Calculated properties

| formula | symmetry | case | method | remark | result |
|---|---|---|---|---|---|
| Cd3Mg3S2Se4 | P3m1 | -1% uniaxial strain along [11-20] | DFT-PBEsol | - | hole eff. mass (directional harmonic avg.) 0.441 m₀; strain energy per atom 0.400 meV/atom; applied uniaxial stress (σ > 0 for tension) -0.447 GPa |
| C6H28N6S6Pb2 | P-1, triclinic | - | DFT-PBEsol | doubtful | hole eff. mass (directional harmonic avg.) 2.286 m₀ |